crystal; case; method; remark; result
otherwise H-covered Si(001)-2×1; reaction Ge2H6(g) → Ge2H5* + H* (dissociative adsorption) at the two atoms of one dimer (bare Si and bare Si), 2.36 nm² cell; transition-state theory on HSE06-D3(BJ)//r2SCAN+rVV10; r2SCAN+rVV10 missed its lab check on barriers; "log10 of the rate of crossing the barrier in s⁻¹ (from the gas at 1 Torr, per free site, 400 °C) 4.2; log10 of the rate of crossing the barrier in s⁻¹ (from the gas at 1 Torr, per free site, 600 °C) 3.6; log10 of the rate of crossing the barrier in s⁻¹ (from the gas at 1 Torr, per free site, 800 °C) 3.3; log10 of the rate of crossing the barrier in s⁻¹ (from the gas at 1 Torr, per free site, 1000 °C) 3.1; log10 of the rate constant of crossing the barrier in s⁻¹ (from the adsorbed state, 400 °C) 10.7; log10 of the rate constant of crossing the barrier in s⁻¹ (from the adsorbed state, 600 °C) 11.1"
F-covered α-cristobalite SiO2(101), 4.9 F per nm²; "etch step (*O)SiF3 + CH3F(g) → *OCH3 + SiF4(g) (CH3F breaking the last Si-O back bond; once the site has reacted with 2 HF), simulation cell with a 1.63 nm² cross-section parallel to the surface"; transition-state theory on HSE06-D3(BJ)//r2SCAN+rVV10; r2SCAN+rVV10 missed its lab check on barriers; "log10 of the rate of crossing the barrier in s⁻¹ (from the gas at 1 Torr, per free site, 25 °C) -44.9; log10 of the rate of crossing the barrier in s⁻¹ (from the gas at 1 Torr, per free site, 250 °C) -25.1; log10 of the rate of crossing the barrier in s⁻¹ (from the gas at 1 Torr, per free site, 600 °C) -14.3; log10 of the rate constant of crossing the barrier in s⁻¹ (from the adsorbed state, 25 °C) -39.6; log10 of the rate constant of crossing the barrier in s⁻¹ (from the adsorbed state, 250 °C) -17.7; log10 of the rate constant of crossing the barrier in s⁻¹ (from the adsorbed state, 600 °C) -6.0"